DFT results

When the reaction N-H* + Ru(EtCp)(dmpd) → N-Ru(dmpd)* + EtCpH (Ru(EtCp)(dmpd) = (2,4-dimethylpentadienyl)(ethylcyclopentadienyl)ruthenium) on a-Si3N4 with 4.3 NH2/nm² and 4.3 NH/nm² (simulation cell cross-section 1.16 nm²) is calculated with optB88-vdW//r2SCAN+rVV10 (remark: r2SCAN+rVV10 missed its lab check on barriers; crowded by its periodic images; its edge-sharing tetrahedra may be unusually reactive; one patch of a glass that a learned potential made; the slab has a lower form), the ΔE‡ (from the adsorbed state) is 1.95 eV and the energy of the transition state with respect to the separated reactants is 0.83 eV.
When the reaction OMe* + BuSH → SBu* + MeOH (BuSH = butanethiol) on low-cristobalite SiO2(101) carrying 4.9 surface-bound OCH3 species per nm² (simulation cell cross-section 1.63 nm²) is calculated with HSE06-D3(BJ)//r2SCAN+rVV10 (remark: r2SCAN+rVV10 missed its lab check on barriers), the ΔE‡ (from the adsorbed state) is 1.87 eV and the energy of the transition state with respect to the separated reactants is 1.37 eV.
When the reaction OH* + BuSH → SBu* + H2O (BuSH = butanethiol) on Si(100)-(2×1), with one OH and one H on each dimer, and every OH on the same side of the row (1.18 nm² cell) is calculated with optB88-vdW//r2SCAN+rVV10 (remark: r2SCAN+rVV10 missed its lab check on barriers), the ΔE‡ (from the adsorbed state) is 1.08 eV and the energy of the transition state with respect to the separated reactants is 0.31 eV.
When the reaction B2H6(g) → BH3* + BH3(g) (dissociative adsorption; one BH3 stays on the Ge atom) at the two atoms of one dimer (bare Ge and bare Si) on H-terminated Ge(001)-(2×1) except at the reaction site (periodic surface cell, 2.56 nm²) is calculated with HSE06-D3(BJ)//r2SCAN+rVV10 with a ωB97M-V cluster correction (remark: r2SCAN+rVV10 missed its lab check on barriers; the products lie above the transition state; the saddle covers only part of the step), the transition-state energy relative to the adsorbed state is 0.40 eV, the ETS − E(separated reactants) is 0.07 eV and the overall barrier height, largest energy difference between any state and a later, higher one, counting desorption is 0.49 eV.
We ran RPBE//r2SCAN+rVV10 on the reaction SiMe3(NEt2) → C7H18NSi* + H* (by C-H scission, on the surface's metal atoms; SiMe3(NEt2) = (diethylamino)trimethylsilane) on bare (100) face of TiN (simulation cell cross-section 1.16 nm²) (remark: r2SCAN+rVV10 missed its lab check on barriers) and found that its ΔE‡ (from the adsorbed state) is 1.80 eV and its energy of the transition state with respect to the separated reactants is 2.68 eV.
When the reaction O-H* + Hf(NMe2)4 → O-Hf(NMe2)3* + HNMe2 (first ligand exchange) on hydroxylated (111) surface of MgO with 13.1 bridging OH nm⁻² (periodic surface cell, 0.91 nm²) is calculated with HSE06-D3(BJ)//r2SCAN+rVV10 (remark: r2SCAN+rVV10 missed its lab check on barriers; crowded by its periodic images), the transition-state energy relative to the adsorbed state is 0.35 eV, the ETS − E(separated reactants) is -0.98 eV and the ΔE‡_rev (adsorbed products) is 1.24 eV.
When the reaction SiMe(NMe2)3 → SiMe(NMe2)2* + NMe2* (SiMe(NMe2)3 = tris(dimethylamino)(methyl)silane) on OH-terminated amorphous HfO2 (6.7 OH nm⁻²) (simulation cell cross-section 1.19 nm²) is calculated with HSE06-D3(BJ)//r2SCAN+rVV10 (remark: r2SCAN+rVV10 missed its lab check on barriers; one patch of a glass that a learned potential made), the ΔE‡ (from the adsorbed state) is 1.57 eV and the energy of the transition state with respect to the separated reactants is 0.23 eV.
We ran rev-vdW-DF2//r2SCAN+rVV10 on the etch step (*Cl)2(*O)(*OH)TiCl2 → the surface without it + TiCl4(g) (TiCl4 leaving; once the site has reacted with 4 HCl) on adsorbate-free anatase TiO2(101) (1.16 nm^2 surface supercell) (remark: not checked against measurements; the saddle covers only part of the step; the saddle may be that of another motion) and found that its barrier height is 0.93 eV, its barrier for the reverse step, starting from the adsorbed products is 0.05 eV and its maximum energy climb along the path through desorption, from any state to a later one is 1.38 eV.
When the reaction SiH4(g) → SiH3* + H* (dissociative adsorption; SiH3 goes to the N atom and H to the Ga atom) at two bonded surface atoms (bare Ga and bare N) on GaN(11-20) surface without adsorbates (periodic surface cell, 1.14 nm²) is calculated with rev-vdW-DF2//r2SCAN+rVV10 (remark: r2SCAN+rVV10 missed its lab check on barriers), the transition-state energy relative to the adsorbed state is 0.46 eV, the ETS − E(separated reactants) is -0.08 eV, the backward reaction barrier is 1.59 eV and the effective energy barrier (largest climb from any state to any later state on the path) is 0.46 eV.
When the reaction SiMe3Cl → SiMe3* + Cl* (SiMe3Cl = chlorotrimethylsilane) on bare Mo(110) (1.12 nm² cell) is calculated with rev-vdW-DF2//r2SCAN+rVV10 (remark: r2SCAN+rVV10 missed its lab check on barriers), the ΔE‡ (from the adsorbed state) is 0.36 eV and the energy of the transition state with respect to the separated reactants is -0.33 eV.
We ran r2SCAN+rVV10 on the reaction Ru(cymene)(chd) → Ru(cymene)* + chd (Ru(cymene)(chd) = (1,3-cyclohexadiene)(p-cymene)ruthenium) on amorphous Al2O3 with 7.2 OH per nm² (1.11 nm² cell) (remark: this method missed its lab check on barriers; a lower path may exist; crowded by its periodic images; includes a surface proton's move; one patch of a glass that a learned potential made; the products lie above the transition state; the saddle may be that of another motion; the slab has a lower form) and found that its ΔE‡ (from the adsorbed state) is 1.44 eV.
We ran rev-vdW-DF2//r2SCAN+rVV10 on the reaction C2H5O* + H2O → EtOH + OH* at a full inhibitor layer of ethanol (bound by EtOH → C2H5O* + ½ H2; 6.7 per nm²) on pristine W(110) (simulation cell cross-section 1.48 nm²) (remark: r2SCAN+rVV10 missed its lab check on layers' densities and losses; includes a rearrangement of the surface) and found that its ΔE‡ (from the adsorbed state) is 0.00 eV.